Computed values

Task: estimate the RPBE//rev-vdW-DF2 result for *C<sub>2</sub>H<sub>5</sub> + *O → *CH<sub>3</sub>CH + *OH on Rh(100).
Answer: activation energy E<sub>a</sub> (reference: reactants adsorbed separately) 0.84 eV